Calculated properties

crystal & symmetry & case & functional & remark & top zone-centre optical mode [cm-1] \\
\hline
Nb2Ru & I4/mcm & on the lattice of Nb2Fe & HSE06 & without LO-TO splitting & 319 \\